DFT results

Formula	System	Functional	Remark	Quadrupole coupling C_Q of ⁶⁷Zn [MHz]	Field-gradient asymmetry η
amorphous InGaZnO4	Zn atom (bonded to 5 O; 2.76 Å from the defect) at interstitial H (charge -1; as a hydroxyl; nearest metals Zn at 2.6 Å, Ga at 2.7 Å, In at 2.7 Å, Zn at 2.8 Å and Ga at 2.8 Å)	r²SCAN	such values missed their lab check; a learned potential made the glass; metals trap two of the electrons, and in HSE06 such forms are almost never as stable as charge +1; the sign means little, as η is near 1	-14.5	0.98